Calculated properties

[Boltzmann equation in the hybrid HSE06] CuPdO2 in #47, temperature: 300 (remark: without scattering by spins): orientation-averaged phonon thermal conductivity at room temperature calculated with the HSE06 hybrid functional = 71.0 W m-1 K-1, HSE06 Boltzmann-transport lattice thermal conductivity κl along the poorest-conducting direction at room temperature = 48.26 W m-1 K-1, highest-to-lowest directional ratio of lattice thermal conductivity κl at room temperature obtained by solving the BTE with HSE06 = 2.21
[Boltzmann equation in the hybrid HSE06] InAlN2 in #122, temperature: 300: orientation-averaged phonon thermal conductivity at room temperature calculated with the HSE06 hybrid functional = 59.0 W m-1 K-1, HSE06 Boltzmann-transport lattice thermal conductivity κl along the poorest-conducting direction at room temperature = 54.43 W m-1 K-1, highest-to-lowest directional ratio of lattice thermal conductivity κl at room temperature obtained by solving the BTE with HSE06 = 1.12, average phonon linewidth as a percentage of frequency at room temperature from a BTE calculation at the HSE06 level = 0.40 %, HSE06 BTE fraction of phonon thermal conductivity arising from intermode tunneling at room temperature = 0.00 %
[Boltzmann equation in the hybrid HSE06] Ba2SrWO6 in #14, temperature: 300: orientation-averaged phonon thermal conductivity at room temperature calculated with the HSE06 hybrid functional = 0.99 W m-1 K-1, HSE06 Boltzmann-transport lattice thermal conductivity κl along the poorest-conducting direction at room temperature = 0.96 W m-1 K-1, highest-to-lowest directional ratio of lattice thermal conductivity κl at room temperature obtained by solving the BTE with HSE06 = 1.06, average phonon linewidth as a percentage of frequency at room temperature from a BTE calculation at the HSE06 level = 6.25 %, HSE06 BTE fraction of phonon thermal conductivity arising from intermode tunneling at room temperature = 38.35 %
[Boltzmann equation in the hybrid HSE06] half-Heusler ScRhTe, temperature: 300: orientation-averaged phonon thermal conductivity at room temperature calculated with the HSE06 hybrid functional = 14.7 W m-1 K-1, HSE06 Boltzmann-transport lattice thermal conductivity κl along the poorest-conducting direction at room temperature = 14.68 W m-1 K-1, highest-to-lowest directional ratio of lattice thermal conductivity κl at room temperature obtained by solving the BTE with HSE06 = 1.00, average phonon linewidth as a percentage of frequency at room temperature from a BTE calculation at the HSE06 level = 0.44 %, HSE06 BTE fraction of phonon thermal conductivity arising from intermode tunneling at room temperature = 0.24 %
[Boltzmann equation in the hybrid HSE06] AlTi2AsO8 in #122, temperature: 300: orientation-averaged phonon thermal conductivity at room temperature calculated with the HSE06 hybrid functional = 18.5 W m-1 K-1, HSE06 Boltzmann-transport lattice thermal conductivity κl along the poorest-conducting direction at room temperature = 17.15 W m-1 K-1, highest-to-lowest directional ratio of lattice thermal conductivity κl at room temperature obtained by solving the BTE with HSE06 = 1.12, average phonon linewidth as a percentage of frequency at room temperature from a BTE calculation at the HSE06 level = 1.33 %
[Boltzmann equation in the hybrid HSE06] GaSbO4 in Cmmm, temperature: 300: orientation-averaged phonon thermal conductivity at room temperature calculated with the HSE06 hybrid functional = 32.8 W m-1 K-1, HSE06 Boltzmann-transport lattice thermal conductivity κl along the poorest-conducting direction at room temperature = 17.73 W m-1 K-1, highest-to-lowest directional ratio of lattice thermal conductivity κl at room temperature obtained by solving the BTE with HSE06 = 2.53, average phonon linewidth as a percentage of frequency at room temperature from a BTE calculation at the HSE06 level = 0.93 %, HSE06 BTE fraction of phonon thermal conductivity arising from intermode tunneling at room temperature = 0.77 %